YCo2Al10 intermetallic (space group Cmcm); DFT-r2SCAN; average Bader volume of Y 15.4 Å3; average Bader volume of Co 26.1 Å3; average Bader volume of Al 13.0 Å3
Ca2Ni3ZnAs4 (calcium nickel zinc arsenide) (space group P-4m2); DFT-r2SCAN; average Bader volume of Ca 13.2 Å3; average Bader volume of Ni 14.2 Å3; average Bader volume of Zn 13.8 Å3; average Bader volume of As 21.4 Å3